P6222 NbSi2(10-10) on Pnma LaLuO3(100); r2SCAN+rVV10 with HSE06 band edges (remark: this method failed a lab check: a barrier's change between two metals on one substrate); Schottky barrier height for electrons 2.53 eV; Schottky barrier height for holes 4.03 eV
P63/mmc Er(10-10) on C2/c Cu6Sn5(001); r2SCAN+rVV10; separation work 2.81 J/m^2; shortest nearest-neighbour distance across the interface 2.62 Å; junction contact potential -0.870 eV
hexagonal MoS$_{2}$(0001)/Ba$_{3}$As$_{2}$O$_{8}$(0001); r2SCAN+rVV10; separation work 0.322 J/m^2; shortest nearest-neighbour distance across the interface 3.54 Å; interface dipole (ID) 0.475 eV
PbBr$_{2}$(001)/YSF(0001); r2SCAN+rVV10 with HSE06 band edges; VBO (film relative to the substrate) -0.130 eV; CBO (film relative to the substrate) -0.151 eV
Ca$_{3}$Hg$_{2}$ in P4/mbm, (221) facet; DFT (r2SCAN); work function Φ 3.0 eV
Pbam Pb3O4(100) on Pm-3m BaSnO3(110); r2SCAN+rVV10 with HSE06 band edges; VBO (film relative to the substrate) 1.19 eV; CBO (film relative to the substrate) 0.349 eV
bilayer with SnO on top of PdS$_{2}$; r2SCAN+rVV10 with HSE06 band edges (remark: this method failed a lab check: barrier for holes); VBO (bottom layer relative to the top layer) -0.0142 eV
bilayer with Mg(OH)$_{2}$ on top of Sb$_{2}$Te$_{3}$; r2SCAN+rVV10 with HSE06 band edges (remark: this method failed a lab check: barrier for holes); VBO (bottom layer relative to the top layer) 0.575 eV
Fm-3m Pd(111) on R-3m B(10-11); r2SCAN+rVV10; shortest nearest-neighbour distance across the interface 2.00 Å
Pnma PtGe(001) on Pmc21 ScAlN2(100) [wurtzite (11-20)]; r2SCAN+rVV10 with HSE06 band edges (remark: this method failed a lab check: a barrier's change between two metals on one substrate); Schottky barrier height for electrons 1.97 eV; Schottky barrier height for holes 2.24 eV
Ge/GeSn (Sn fraction 0.03125) heterostructure, coherently strained to (001)-oriented Ge$_{0.96875}$Sn$_{0.03125}$; HSE06+SOC; CBO (second layer relative to the first layer) -0.0459 eV; VBO (first layer relative to the second layer) -0.0173 eV; calculated energy gap of the first layer 0.665 eV; calculated energy gap of the second layer 0.601 eV
YSe(100)/Ir(100); r2SCAN+rVV10; separation work 3.25 J/m^2; shortest nearest-neighbour distance across the interface 2.68 Å; junction contact potential -3.06 eV
BaCdAsF in P4/nmm; r2SCAN+rVV10, without spin-orbit coupling, over all directions; electron band mass 0.27 m_0
bilayer with SnSe$_{2}$ on top of SnS; HSE06 with r2SCAN's spin-orbit shift (remark: unreliable, as it has next to no gap); calculated energy gap of the bottom layer 2.13 eV; calculated energy gap of the top layer 1.45 eV
Au(111)/Sr$_{2}$ZnN$_{2}$(001), coincidence cell 3; r2SCAN+rVV10 (remark: this method failed a lab check: work of separation); separation work 1.17 J/m^2
AlP(110)/Ca$_{2}$Ta$_{2}$O$_{7}$(110); r2SCAN+rVV10; separation work 1.11 J/m^2; shortest nearest-neighbour distance across the interface 1.82 Å; interface dipole (ID) 1.47 eV